Compound & Space group & Method & Product of resistivity and electron mean free path along the least favourable axis [×10⁻¹⁶ Ω m²] \\
\hline
Ra3In2Bi4 & C2/m, #12 & r2SCAN+rVV10 & 316 \\